- CdInAlO4 (space group R3m), -1% uniaxial deformation along [11-20]: GGA-PBEsol (remark: doubtful: the differences between the cells may be largely numerical noise or rounding) hole conductivity effective mass (directional harmonic mean) 2.542 m_0
- GeSiS4 (space group I-4): PBE+D3 hole conductivity effective mass (directional harmonic mean) 1.262 m_0
- Al4HfTiO10 (space group Amm2), -2.4% biaxial strain in the (001) plane: r²SCAN hole conductivity effective mass (directional harmonic mean) 0.989 m_0
- ordered Ga0.5Al0.5As (space group P3m1): GGA-PBE hole conductivity effective mass (directional harmonic mean) 0.145 m_0
- ordered MoS0.25Se1.75 (space group P3m1), biaxial ε∥ = +0.5%, (0001) plane: GGA-PBE hole conductivity effective mass (directional harmonic mean) 1.029 m_0
- TiSi2O6 (space group C2), biaxial ε∥ = +2%, (100) plane: GGA-PBE hole conductivity effective mass (directional harmonic mean) 2.530 m_0, strain energy Es 1.888 meV atom⁻¹, avg. in-plane stress (+ = tension) 0.950 GPa
- Na2H3CO4F (space group P21/m), (010) in-plane biaxial strain of +2%, no out-of-plane cell relaxation: vdW-DF-cx (remark: doubtful) hole conductivity effective mass (directional harmonic mean) 6.483 m_0
- Sr2ZrTiO6 (space group Amm2), starting from the Amm2 structure: AM05+U (remark: doubtful) hole conductivity effective mass (directional harmonic mean) 1.443 m_0
- ordered Mg0.5Zn0.5Te (space group P-4m2), biaxial ε∥ = +2.4%, (110) plane: SCAN hole conductivity effective mass (directional harmonic mean) 0.308 m_0
- 6H-ZnSe (space group P63mc), +1.5% uniaxial strain along [1-100]: GGA-PBEsol hole conductivity effective mass (directional harmonic mean) 0.240 m_0, strain energy Es 1.072 meV atom⁻¹, applied uniaxial stress (σ > 0 for tension) 1.192 GPa; vs observed: unstrained ZnSe (zincblende, F-43m): hole mass 0.6 m_e
- HfSnSi2O8 (space group P2), +1% biaxial strain in the (010) plane: GGA-PBE (remark: doubtful) hole conductivity effective mass (directional harmonic mean) 2.732 m_0
- ordered In0.5Al0.5N (space group Cm), uniaxial [010] strain of +3.6%, laterally clamped: LAK hole conductivity effective mass (directional harmonic mean) 0.565 m_0
- HfTiZr2O8 (space group I-42m), -1.5% uniaxial deformation along [001]: GGA-PBE (remark: doubtful) hole conductivity effective mass (directional harmonic mean) 1.680 m_0
- ordered Hg0.5Zn0.5S (space group P2): GGA-PBE hole conductivity effective mass (directional harmonic mean) 0.734 m_0
- Ge2CO6 (space group C222), under an applied pressure of 7.5 GPa: AM05 (remark: doubtful) hole conductivity effective mass (directional harmonic mean) 2.696 m_0
- β-zinc pyrovanadate (space group C2/m), under an applied pressure of 3 GPa: GGA-PBE (remark: doubtful) hole conductivity effective mass (directional harmonic mean) 2.252 m_0
- SrIn2TiO6 (space group R32), in the SrLa2TiO6 lattice: LAK hole conductivity effective mass (directional harmonic mean) 1.026 m_0
- Li4TeO5 (space group P-1): GGA-PBE hole conductivity effective mass (directional harmonic mean) 2.480 m_0
- Na3AgO3 (space group P42/mnm): GGA-PBEsol (remark: doubtful) hole conductivity effective mass (directional harmonic mean) 2.924 m_0
- CdZnSnO4 (space group Pmc21), under an applied pressure of 16 GPa: GGA-PBE (remark: doubtful) hole conductivity effective mass (directional harmonic mean) 2.277 m_0
- MgCdPb2O4 (space group Pm): r²SCAN (remark: doubtful) hole conductivity effective mass (directional harmonic mean) 2.571 m_0
- LiCuFBr (space group P3m1): GGA-PBEsol (remark: doubtful: the gap is so narrow that the bands may be inverted) hole conductivity effective mass (directional harmonic mean) 1.693 m_0
- Si3Ge3N8 (space group R3), +1.5% uniaxial strain along [0001]: GGA-PBEsol (remark: doubtful) hole conductivity effective mass (directional harmonic mean) 1.292 m_0
- GeSi2N4 (space group P21/m), biaxial ε∥ = +2%, (001) plane: GGA-PBEsol hole conductivity effective mass (directional harmonic mean) 1.060 m_0